DFT results

| formula | symmetry | case | theory | remark | result |
|---|---|---|---|---|---|
| single oxygen vacancy with 2 extra H near the amorphous SiO2/amorphous InGaZnO4 heterointerface (model 2) | - | 1.8 Å from interface 2 on the amorphous SiO2 side | r²SCAN | one site in one model; the passivant doesn't stay bonded at the defect; its depth differs with its charge; not checked against measurements | dissociation energy into 2 separate interstitial H atoms 5.0 Å into amorphous SiO2 (positive if bound), Fermi level at the valence band maximum of amorphous InGaZnO4 0.46 eV |
| peroxide-type STH defect (q = +2) in a-InGaZnO (In/Ga/Zn = 2/1/3) | - | within a few Å of an O site at EV, original bond distances 1.89/1.92/1.96 Å (Zn–O) and 2.11 Å (In–O) | HSE | a learned potential made the glass; not checked against measurements, and a related check on crystals missed; a single hole may be bound too weakly; one site in one model | effective electron correlation energy (U) -1.26 eV |
| dissociative electron ionisation of an isolated CHF2O molecule giving neutral COF2, H⁺ and 2 outgoing electrons | - | parent molecule: difluoromethoxy radical | r2SCAN-D4//ωB97X-D3(BJ) | not checked against measurements | thermochemical threshold at 0 K 13.90 eV |
| self-trapped holes (a peroxide at charge +2) in amorphous In-Zn oxide (In:Zn = 1:2) | - | on atoms within a few Å of an O site at the top of the valence band, originally bonded to Zn at 1.93 Å, Zn at 1.97 Å, Zn at 2.00 Å, Zn at 2.03 Å, Fermi level at the conduction band minimum, against the perfect film | HSE | a learned potential made the glass; not checked against measurements, and a related check on crystals missed; one site in one model | energy of formation for charge state +2 3.33 eV |
| cleavage of the NbF4(C2H4)–F bond in gas-phase NbF5(C2H4) | - | - | r2SCAN-D4//ωB97X-D3(BJ) | not checked against measurements | D_0 5.20 eV |
| clean Si(001)-(2×1) | - | reaction SiHCl3(g) → SiCl3* + H* (dissociative adsorption) at neighbouring atoms of two dimers in one row (bare Ge and bare Ge), 2.36 nm² surface cell | transition-state theory on rev-vdW-DF2//r2SCAN+rVV10 | r2SCAN+rVV10 missed its lab check on barriers; a state with two lone dangling bonds may have a lower, spin-polarized form | lg(r/s⁻¹) per free surface site, gas → TS, 1 Torr, 400 °C 0.6; lg(r/s⁻¹) per free surface site, gas → TS, 1 Torr, 600 °C 0.8; lg(r/s⁻¹) per free surface site, gas → TS, 1 Torr, 800 °C 0.9; lg(r/s⁻¹) per free surface site, gas → TS, 1 Torr, 1000 °C 1.1; log10(k/s⁻¹) from the adsorbed state at 400 °C 8.7; log10(k/s⁻¹) from the adsorbed state at 600 °C 9.4 |
| Cl2 adsorbed on the amorphous SiO2 surface carrying 4.1 OH per square nanometre | - | molecular adsorption, coverage 0.69 nm⁻² | r2SCAN+rVV10 | this method missed its lab check; one small patch, and a learned potential made the glass; the surface is metastable, as it has a lower form | Ead (negative values indicate attraction to the surface) -0.46 eV |
| bare W(100) | - | one impact of a neutral 15 eV He atom, incident along the normal, on a line that passes 0.90 Å from W at the top and 1.31 Å from W 1.5 Å below the top, slab at 0 K | r2SCAN molecular dynamics | one trajectory, not a mean | depth of the lowest point of the He trajectory below the topmost target atom (negative above it) -0.37 Å; r_min(projectile–W) over the trajectory 1.22 Å; maximum W recoil energy in the slab 0.48 eV |
| cubic PtAl | P2_13 | - | RPBE + defect scattering theory | not checked against measurements; only the initial slope, as a whole at.% may add far less; may not be converged with the cell's size; spin-orbit coupling would change it | residual resistivity per at.% excess Pt in the dilute limit, with Pt_Al antisite defects 68.2 uOhm cm |
| gas-phase protolysis Si(CH3)3(N(CH3)2) + CH3OH → Si(CH3)2(N(CH3)2)(OCH3) + CH4 | - | - | PBE0-D3(BJ)//ωB97X-D3(BJ) | the same calculation in ωB97M-V missed its lab check on activation energies | Δ‡H at 298 K (singlet PES, referenced to separated reactants) 169.6 kJ/mol |
| In-Zn-O in the amorphous phase (In:Zn at. ratio 1:3) | - | Zn atom (bonded to 5 O at 1.98 to 2.47 Å), quenched sample no. 3, free of defects | LAK on r2SCAN geometries | such values missed their lab check; a learned potential made the glass | electric quadrupole interaction constant C_Q(⁶⁷Zn) 18.1 MHz |
| cubic gallium arsenide | - | point defect V(As), charge 0, spin 1/2, about Cs symmetry, nucleus: Ga with 3 As at 2.48 to 2.49 Å, with the most spin | PBEsol on HSE06 geometries | this charge is never the stable one | Voronoi spin population of the atom 0.333 electrons |
| Si(110) surface with each topmost Si atom bonded to one H atom | - | etch step (*Si)(*SiH)2SiF + HCl(g) → (*Si)(*SiH)SiClF + *SiH2 (HCl breaking the Si-Si chain bond), 1.25 nm² surface cell | transition-state theory on HSE06-D3(BJ)//r2SCAN+rVV10 with a ωB97M-V cluster correction | r2SCAN+rVV10 missed its lab check on barriers | common logarithm of the rate in s⁻¹ per empty site for crossing the barrier from the gas at 1 Torr and 25 °C -26.3; common logarithm of the rate in s⁻¹ per empty site for crossing the barrier from the gas at 1 Torr and 250 °C -13.7; common logarithm of the rate in s⁻¹ per empty site for crossing the barrier from the gas at 1 Torr and 600 °C -6.9; log10(k/s⁻¹) for barrier crossing from the adsorbed state at 25 °C -20.2; log10(k/s⁻¹) for barrier crossing from the adsorbed state at 250 °C -6.5 |
| In-Zn-O in the amorphous phase (In:Zn at. ratio 1:1) | - | O atom (bonded to 4 Zn; 3.67 Å from the defect) at an O vacancy (charge +2; the missing O was bonded to 3 In and 1 Zn; nearest metals Zn at 2.1 Å, In at 2.4 Å, In at 2.6 Å, In at 2.7 Å and Zn at 2.8 Å) | HSE06 on r2SCAN geometries | such values missed their lab check; a learned potential made the glass; the sign means little, as η is near 1 | nuclear quadrupole coupling constant C_Q of ¹⁷O 2.39 MHz |
| O vacancy filled by one H in amorphous In-Ga-Zn oxide, In:Ga:Zn atomic ratio 10:1:1 | - | Ga–H–In bridge in charge state 0, Ga–H 1.64 Å, H–In 2.16 Å, min. H···O separation 2.61 Å | r²SCAN | a learned potential made the glass | Bader charge of H -0.50 e |
| clean Ni(100) surface after uptake of 16.7 N atoms/nm² | - | reaction N(g) → N(surface), 0.96 nm² surface cell | r2SCAN+rVV10 | this method missed its lab check; a rebuilt layer, which a real surface needn't reach; its electronic state is in doubt | ΔEr averaged over coverage from 0 to this value -5.12 eV |
| monoclinic IGZO (InGaZnO4) | P2/m | V(O)–N(O), cation-ordered structure, O site coordinated by 2 Ga + 2 Zn (mean distance 1.99 Å) and O site coordinated by 2 Ga + 2 Zn (mean distance 2.03 Å), total magnetic moment 1 μB for q = 0 and 0 μB for q = -1 | HSE | one charge is never the lowest (negative U) | mass-weighted structural difference ΔQ = (Σ mi ΔR_i²)^½ between charge states 0 and -1 4.28 amu^½ Å; maximum atomic displacement between charge states 0 and -1 0.32 Å |
| Cu substituting for Al at the coincidence interface of Al-terminated θ-CuAl2(001) with Ti(0001) | - | 1 antisite per 1.08 nm², 3:15 surface-cell coincidence, twist 15°, Ti strain 0.1% and -3.6% | r²SCAN | this method missed its lab check; an idealized interface, with no sites tried inside the Ti; the partner has distorted; may not be fully relaxed; the host has moments that may be an artifact; the interface was relaxed in a higher electronic state; the conductor would break within itself first | antisite-induced change in work of separation (Rice–Wang, per atom, antisite on the Ti fracture surface, negative if embrittling) 0.56 eV; change in the work of separation per area (antisite atom on the Ti fracture surface) 0.08 J/m² |
| a bilayer of WSSe (Se-W-S from the bottom) on MoSSe (S-Mo-Se from the bottom) in AbA BaB stacking | - | sites lettered from the bottom, anions in capitals, strained to a common lattice | r2SCAN+rVV10 | not checked against measurements | energy of the valence band top at the Gamma point measured from the vacuum level above -5.894 eV; share of the VBM partial charge density in layer 1 from the bottom 32 %; share of the VBM partial charge density in layer 2 from the bottom 68 %; conduction band minimum at K relative to the top vacuum level -4.516 eV; layer-projected weight of the conduction band minimum (CBM) on layer 1 from the bottom 100 %; layer-projected weight of the conduction band minimum (CBM) on layer 2 from the bottom 0.00 % |
| θ-Al2O3 | C2/m | vacancy of O, charge -1, spin 1/2, on the O site with 3 Al at a mean 1.79 Å, about Cs symmetry, nucleus: O with 3 Al at 1.75 to 1.90 Å, 1.9 Å from the atom with the most spin, mean of 2 alike | PBEsol on HSE06 geometries | - | ¹⁷O hyperfine coupling (Axx + Ayy + Azz)/3 -52.4 MHz; uniaxial hyperfine constant b of the oxygen-17 nucleus (A∥ = a + 2b) -2.14 MHz; ¹⁷O quadrupole coupling constant 2.43 MHz; Voronoi spin population of the atom 0.026 electrons |
| In-Ga-O in the amorphous phase (In:Ga at. ratio 1:2) | - | metal with a share of the trapped electrons at an O vacancy (charge 0) | HSE06 on r2SCAN geometries | such values missed their lab check, which had only other elements; a learned potential made the glass; some sites include a lasting rearrangement of the glass | average absolute ¹¹⁵In quadrupole coupling constant C_Q over 8 sites occupied by In 345 MHz; min. absolute ¹¹⁵In QCC (C_Q, 8 In sites) 111 MHz; maximum magnitude of the ¹¹⁵In quadrupolar coupling constant C_Q over 8 In sites 523 MHz; site-to-site variation in the absolute ¹¹⁵In quadrupole coupling constant C_Q (1σ, 8 indium sites) 134 MHz; unsigned ¹¹⁵In QCC (C_Q), avg. of the 3 sites with In–O CN of 3 430 MHz; unsigned ¹¹⁵In QCC (C_Q), avg. of the 4 sites with In–O CN of 4 298 MHz |
| β-silicon nitride | P6_3/m | O(i)–O(i), charge -1, spin 1/2, about C1 symmetry, nucleus: N with 1 N at 1.36 Å and 2 Si at 1.73 to 1.75 Å, 1.36 Å from the atom with the most spin | HSE | the sign means little, as η is near 1 | ¹⁴N quadrupole coupling constant e²qQ/h -4.71 MHz; asymmetry of the EFG tensor 0.91 |
| 4H-silicon carbide | P6_3mc | H(i)–Si(C), 4H host, defect with charge -1 and Cs point-group symmetry | r²SCAN | - | d_min(H–Si) at the defect 1.563 Å; total magnetic moment (spin contribution) 0 μ_B |
| surface reaction cyclo[C(C(C)(CH3))CHCHC(CH)CHCH](a) → cyclo[C(C(C)(CH3))CHCHC(C)CHCH](a) + H(a) on the Ru(10-11) facet | - | - | rev-vdW-DF2 | this method missed its lab check | activation energy (Ea) relative to the adsorbed reactant state 0.59 eV |
| [TiOCl2(H2O)3] = [TiOCl2(OH)(H2O)2]⁻ + H⁺ in aqueous solution | - | - | ωB97M-V/C-PCM//B3LYP-D4 with no outer waters and a literature proton hydration energy | the same calculation in ωB97M-V/SMD missed its lab check; a structure keeps a stray imaginary mode | −log Ka at 25 °C -0.6 |
| 3-atom Rh cluster on chlorinated monoclinic HfO2(-111), with 2.3 terminal Cl and 6.9 bridging Cl per nm² | - | lowest energy found, reactions with the surface allowed | r2SCAN+rVV10 | an atom lies within the surface; it reacts with the surface, and a lower structure may well be missing | smallest Rh-Rh separation within the cluster 2.52 Å; minimum distance to surface O atoms 2.09 Å; Σq_Bader over the cluster atoms 0.12 e; net spin magnetisation of the cluster by Hirshfeld partitioning 0.9 μ_B; adhesion energy of the cluster to the support, without cluster relaxation energy (positive = attractive) 7.23 eV |
| gaseous GeCl2(NH3) | - | name: amminedichlorogermanium | ωB97M-V//ωB97X-D3(BJ) | - | E(cation//cation) − E(cation//neutral) -0.62 eV |
| the reaction SiH3I* → SiH2I* + H* on Si-terminated C49-TiSi2(021) (axes a < c < b) | - | - | rev-vdW-DF2 | not checked against measurements | energy change of the surface reaction, each species adsorbed on its own -1.12 eV |
| bare molybdenum(110) | - | bis(ethylcyclopentadienyl)ruthenium adsorbed on a full inhibitor layer of 3-hexyne (bound by hexyne → C6H9* + ½ H2; 3.3 per nm²), 1.54 nm² supercell | optB88-vdW//r2SCAN+rVV10 | not checked against measurements | energy change on adsorption of the intact molecule (negative if bound) -0.98 eV |
| gaseous ReO3(OH) | - | name: hydroxotrioxorhenium | CCSD(T)//ωB97X-D3(BJ) | not checked against measurements | vertical ionisation energy (VIE) 12.09 eV; adiabatic ionization energy 11.69 eV; EA_v 0.64 eV; electron affinity E(optimized neutral) − E(optimized anion) 1.55 eV; vertical electron detachment energy of the anion 2.23 eV |
| clean TiN(100) | - | reaction [C6H13S]* + MoCl5 → Cl* + [C6H13S]MoCl4 at a full inhibitor layer of hexanethiol (bound by HexSH → C6H13S* + ½ H2; 5.6 per nm²), 1.78 nm² slab cell, gas phase at 10 Pa | transition-state theory on rev-vdW-DF2//r2SCAN+rVV10 | not checked against measurements; a higher saddle may lie on the way; from a constrained structure, not a true saddle; the adsorbed precursor is ionized, so this holds only at about one per cell; with estimated vibrations | Arrhenius activation energy of the reaction from the adsorbed state at 400 °C 2.83 eV; base-10 logarithm of the unimolecular rate constant from the adsorbed state in s⁻¹ at 400 °C -9.9 |
| shorted capacitor of wurtzite Al0.67Sc0.33N (0001) on Pt(111) and under Ti-ended TiN(111) | - | 8 cation planes thick, ordered alloy with zigzag chains of the rarer cation, fcc Pt and rock-salt TiN strained to fit the film, abrupt single-domain model, polarized away from the top interface | r2SCAN+rVV10 | not checked against measurements; the top electrode is strained by up to 5.6% | electric field across the film thickness (negative when opposing the polarisation) 8.8 MV/cm |